At the PBEsol (partly with r2SCAN force constants) + T-matrix and Boltzmann transport level, substitutional niobium on the silicon site in 4H-SiC (4H, site Si_k, q = -1, 2S = 2, n_def = 1 × 10²⁰ cm⁻³, no phonon-carrier scattering) (remark: the same calculation in r2SCAN missed its lab check on dopants that give free carriers; the defect's scattering is probably a little low; leaves out scattering by the defect's spin or reorientation; rough, as its electronic state depends on the k-points; sensitive to a small gap between the defect's levels) shows a κ_L (⊥ c, 300 K) of 157 W/(m·K) and a lattice thermal conductivity along the c axis at room temperature of 138 W/(m·K).

At the HSE06 (partly with r2SCAN force constants) + T-matrix and Boltzmann transport level, a substitutional molybdenum atom in diamond cubic Si (q = -1, 1 unpaired spin, defect density 1e20 cm⁻³, without phonon-carrier scattering) (remark: the same calculation in r2SCAN missed its lab check on dopants that give free carriers; leaves out scattering by the defect's spin or reorientation; from a small supercell, whose images affect the defect strongly; the force constants are rough) shows a lattice thermal conductivity (T = 300 K, boundary mean free path Λ_b = 20 nm) of 13.0 W/(m·K), a lattice thermal conductivity (T = 300 K, boundary mean free path Λ_b = 100 nm) of 24.4 W/(m·K) and a lattice thermal conductivity (T = 300 K, boundary mean free path Λ_b = 1000 nm) of 37.8 W/(m·K).

According to HSE06 (partly with r2SCAN force constants) + T-matrix and Boltzmann transport, substitutional iron on the indium site in rhombohedral ZnInGaO4 in #160 (ordered structure, charge state +1, 4 unpaired electrons, free-carrier scattering neglected, defect concentration 1 × 10²⁰ cm⁻³) (remark: the same calculation in r2SCAN missed its lab check on dopants that give free carriers; the defect's scattering is probably a little low; leaves out scattering by the defect's spin or reorientation; the change in the bonds probably reaches beyond the atoms calculated; the real, disordered material conducts heat much less well) has a κ_L (⊥ c, 300 K) of 23.6 W/(m·K) and a lattice thermal conductivity along the c axis at room temperature of 15.8 W/(m·K).

At the PBEsol (partly with r2SCAN force constants) + T-matrix and Boltzmann transport level, Au on Al's site in wurtzite AlN in P63mc (neutral, 2 unpaired electrons, 1e20 defects/cm³, averaged over directions) (remark: the same calculation in r2SCAN missed its lab check; leaves out scattering by the defect's spin or reorientation; rough, as its electronic state depends on the k-points; sensitive to a small gap between the defect's levels) shows a lattice thermal conductivity at room temperature with defect scattering from the mass difference only of 111 W/(m·K) and a phonon thermal conductivity at room temperature with defect-induced force-constant changes but no mass difference of 98.3 W/(m·K).

According to HSE06 (partly with r2SCAN force constants) + T-matrix and Boltzmann transport, the iron interstitial in wurtzite ZnO in #186 (q = +3, S = 5/2, n_def = 1×10²⁰ cm⁻³, without phonon–carrier scattering, orientational average) (remark: the same calculation in r2SCAN missed its lab check on dopants that give free carriers; the defect's scattering is probably a little low; leaves out scattering by the defect's spin or reorientation) has a lattice thermal conductivity κ_L at room temperature with the defect modeled as a massless force-constant perturbation of 22.2 W/(m·K).

According to r2SCAN + T-matrix and Boltzmann transport, substitutional phosphorus on the zinc site in sphalerite ZnTe (charge state +1, free-carrier scattering neglected, defect concentration 1 × 10²⁰ cm⁻³) (remark: this method missed its lab check on dopants that give free carriers; the defect's scattering is probably a little low) has a phonon thermal conductivity at room temperature with defect-induced force-constant changes but no mass difference of 7.47 W/(m·K).

According to PBEsol (partly with r2SCAN force constants) + T-matrix and Boltzmann transport, Be on Sn's site in rutile SnO2 in P42/mnm (charge -2, Be relaxed off the site, no free-carrier scattering, averaged over directions) (remark: the same calculation in r2SCAN missed its lab check on dopants that give free carriers; the defect's scattering is probably a little low) has a phonon thermal conductivity at room temperature and a defect density of 1 × 10¹⁷ cm⁻³ of 38.3 W/(m·K), a lattice component of the thermal conductivity at room temperature with 1 × 10¹⁸ defects per cm³ of 38.0 W/(m·K), a κ_lat(300 K) at a defect concentration of 1×10¹⁹ cm⁻³ of 34.9 W/(m·K), a κ_L at room temperature with 1 × 10²⁰ defects/cm³ of 22.1 W/(m·K) and a κ_lat(300 K) at a defect concentration of 1×10²¹ cm⁻³ of 8.70 W/(m·K).

According to PBEsol (partly with r2SCAN force constants) + T-matrix and Boltzmann transport, the hydrogen interstitial in cubic AlP (charge state -1, free-carrier scattering neglected, defect concentration 1 × 10²⁰ cm⁻³) (remark: the same calculation in r2SCAN missed its lab check on dopants that give free carriers; the defect's scattering is probably a little low; rough, as an atom is too loosely held to be harmonic) has a lattice thermal conductivity (T = 300 K, boundary mean free path Λ_b = 20 nm) of 9.76 W/(m·K), a lattice thermal conductivity (T = 300 K, boundary mean free path Λ_b = 100 nm) of 19.5 W/(m·K) and a lattice thermal conductivity (T = 300 K, boundary mean free path Λ_b = 1000 nm) of 30.4 W/(m·K).

According to PBEsol (partly with r2SCAN force constants) + T-matrix and Boltzmann transport, substitutional cadmium on the gallium site in monoclinic Ga2O3 (octahedral Ga site, -1 charge state, free-carrier scattering neglected, defect concentration 1×10²⁰ cm⁻³, directionally averaged) (remark: the same calculation in r2SCAN missed its lab check on dopants that give free carriers) has a lattice thermal conductivity at room temperature with defect scattering from the mass difference only of 16.4 W/(m·K).

According to PBEsol (partly with r2SCAN force constants) + T-matrix and Boltzmann transport, substitutional hydrogen on the oxygen site in monoclinic ZrO2 in #14 (threefold-coordinated O site, -1 charge state, free-carrier scattering neglected, defect concentration 1×10²⁰ cm⁻³, directionally averaged) (remark: the same calculation in r2SCAN missed its lab check on dopants that give free carriers; the defect's scattering is probably a little low; the change in the bonds probably reaches beyond the atoms calculated; the host's anharmonic force constants fit less well than usual; rough, as an atom is too loosely held to be harmonic; sensitive to a small gap between the defect's levels) has a phonon thermal conductivity at room temperature with defect-induced force-constant changes but no mass difference of 8.97 W/(m·K).

At the r2SCAN + T-matrix and Boltzmann transport level, substitutional arsenic on the hafnium site in m-HfO2 (q = +1, defect density 1×10²⁰ cm⁻³, without phonon-carrier scattering, orientational average) (remark: this method missed its lab check on dopants that give free carriers; the defect's scattering is probably a little low; the host's anharmonic force constants fit less well than usual) shows a lattice thermal conductivity (T = 300 K, boundary mean free path Λ_b = 20 nm) of 4.72 W/(m·K), a lattice thermal conductivity (T = 300 K, boundary mean free path Λ_b = 100 nm) of 7.11 W/(m·K) and a lattice thermal conductivity (T = 300 K, boundary mean free path Λ_b = 1000 nm) of 9.83 W/(m·K).

At the r2SCAN + T-matrix and Boltzmann transport level, substitutional nitrogen on the antimony site in zinc blende AlSb (q = -1, 1 unpaired spin, without phonon-carrier scattering) (remark: this method missed its lab check on dopants that give free carriers; the defect's scattering is probably a little low; leaves out scattering by the defect's spin or reorientation) shows a phonon thermal conductivity at room temperature and a defect density of 1 × 10¹⁷ cm⁻³ of 62.5 W/(m·K), a lattice component of the thermal conductivity at room temperature with 1 × 10¹⁸ defects per cm³ of 60.2 W/(m·K), a κ_lat(300 K) at a defect concentration of 1×10¹⁹ cm⁻³ of 47.4 W/(m·K), a κ_L at room temperature with 1 × 10²⁰ defects/cm³ of 23.4 W/(m·K) and a κ_lat(300 K) at a defect concentration of 1×10²¹ cm⁻³ of 8.21 W/(m·K).